Simulation summary

(001) face of silicon (2×1 structure, rest of the surface covered with H), band of the antisymmetric Ge-H stretch of GeH3 bonded to Ge (mixed with the antisymmetric Ge-H stretch of GeH3 bonded to Si; 2 modes per cell) at the reacting site after the step Ge2H6(g) → GeH3* + GeH3* (at neighbouring atoms of two dimers in one row (bare Si and bare Ge)), 2.4 nm² cell by r²SCAN+rVV10 (remark: not checked against measurements; this method's intensities are noisy on Si and Ge, and weak ones by twofold or more; the product may have lower forms) → IIR per cell (E ⊥ surface) 24 km/mol
SiO₂(101) (α-cristobalite, 4.9 single silanols/nm²), band of the O-H stretch of weakly hydrogen-bonded OH bonded to Si (2 modes per cell) at the reacting site before the step O-H* + SiMe3Cl → O-SiMe2Cl* + CH4, 1.6 nm² cell by rev-vdW-DF2 (remark: not checked against measurements) → IIR per cell (E ⊥ surface) 34 km/mol